Computed values

When Si on P's site in SrAgP (P63/mmc) is calculated with r2SCAN with HSE06 band edges, the (0/−1) thermodynamic transition level above the valence band edge is 0.01 eV and the (0/−1) thermodynamic transition level below the conduction band edge is 0.88 eV.
When WCoP2 (P63/mmc) is calculated with r²SCAN, the first-neighbor distance r(Co–P) is 2.25 angstrom and the first-neighbor distance r(W–P) is 2.47 angstrom.
We ran r2SCAN with HSE06 band edges on a Ge self-interstitial (Ge_i) in monoclinic Al4 Ge1 O8 (C2/m, no. 12) (remark: further charges may be stable) and found that its (+4/+2) thermodynamic transition level above the valence band edge is 1.53 eV, its (+4/+2) thermodynamic transition level below the conduction band edge is 4.42 eV, its (+2/0) thermodynamic transition level above the valence band edge is 3.94 eV and its (+2/0) thermodynamic transition level below the conduction band edge is 2.00 eV.
When the (110) surface of ZnSiN2 (I-42d) (ending in N over ZnSi) is calculated with r²SCAN, the surface energy σ is 2.32 J/m².
We ran HSE06 on a random solid solution of Sr0.25Ca0.75WO4 (I4_1/a, no. 88) and found that its calculated band gap including spin-orbit coupling is 5.75 eV and its calculated E_g bowing factor is 0.03 eV.
When a (10-11)-oriented surface of rhombohedral Ag1 Ni1 Pt2 (R-3m, no. 166) (terminated by a half layer of Ag over Pt) is calculated with r²SCAN, the average surface stress (f_xx + f_yy)/2 (positive in tension) is 2.0 N/m.
We ran r²SCAN on a (110)-oriented surface of cubic Mn2 Se4 Zn1 (Fd-3m, no. 227) (terminated by a half layer of Se over ZnMnSe2) and found that its workfunction is 5.54 eV.
When a vacancy of Ge next to interstitial H in rutile GeO2 (P42/mnm) is calculated with r²SCAN (remark: v_Ge–H_i can rearrange into a lower defect), the (−2/−3) thermodynamic transition level above the valence band edge is 0.95 eV.
We ran PBE0 on the vacancy–N complex (VGa–NO) in monoclinic Ga1 In1 O4 Zn1 (P2/m, no. 10) (ordered alloy structure) (remark: the host may rearrange around N_O–v_Ga(+1); the host may rearrange around N_O–v_Ga(0)) and found that its (+1/0) thermodynamic transition level above the valence band edge is 2.73 eV.
When the (10-11) surface of PuPt5 (P6/mmm) (ending in PuPt2 over Pt) is calculated with r²SCAN, the workfunction is 4.35 eV.
When Ga on Hf's site next to Mg on Hf's site in HfZrO4 (Pc) (an ordered alloy) is calculated with HSE06 (remark: the host may rearrange around Ga_Hf–Mg_Hf(+2); the host may rearrange around Ga_Hf(+1); the host may rearrange around Mg_Hf(+1); a lower state of Mg_Hf(+1) may be missing), the complex binding energy (Fermi level at the host's own trapped hole's level, isolated defects minus complex) is 0.91 eV.
When a (010)-oriented surface of orthorhombic Au3 Sc1 (Pmmn, no. 59) (terminated by ScAu over 2 Au and, on the other side, terminated by 2 Au over ScAu) is calculated with r²SCAN, the average surface energy is 1.27 J/m² and the directionally averaged mean tensile surface stress f is 1.1 N/m.
When the O–N complex (OSe–NSe) in 2H-WSe2 is calculated with HSE06, the defect magnetic moment μ in the q = 0 state is 1 μ_B and the defect magnetic moment μ in the q = -1 state is 0 μ_B.
When interstitial H in Li2O2 (C2/m) is calculated with r2SCAN with HSE06 band edges (remark: further charges may be stable), the (0/−1) thermodynamic transition level above the valence band edge is 2.21 eV and the (0/−1) thermodynamic transition level below the conduction band edge is 2.69 eV.
We ran HSE06 on Hf diffusing interstitially in α-quartz SiO2 (P3_221, no. 154) (+2 charge state) (remark: The lowest form's or the saddle's largest moves, in the smaller cell and then in HSE06, add up to over 0.8 Å, so HSE06's value is less sure; At the highest saddle the closed shell isn't the lowest electronic state) and found that its migration energy (E_m) parallel to [0 0 1] is 1.46 eV.
We ran HSE06 on Co on Mg's site in Mg3Nb2O8 (Cmce) (site 8e at 0.25 0.13 0.25) and found that its (+2/+1) thermodynamic transition level above the valence band edge is 0.18 eV, its (+2/+1) thermodynamic transition level below the conduction band edge is 5.93 eV, its (+1/0) thermodynamic transition level above the valence band edge is 1.55 eV, its (+1/0) thermodynamic transition level below the conduction band edge is 4.56 eV, its (0/−1) thermodynamic transition level above the valence band edge is 5.33 eV and its (0/−1) thermodynamic transition level below the conduction band edge is 0.78 eV.